First-principles data

Au₂In₂Se₃Te [P1, triclinic] by r2SCAN-L => energy of mixing from AuInTe2 and AuInSe2 in the P1 structure 2.340 meV/atom
Au2In2Te3Se [P1] by LDA (remark: doubtful: it includes the strain energy of another functional's geometry) => energy of mixing from AuInTe2 and AuInSe2 in the P1 structure 6.182 meV/atom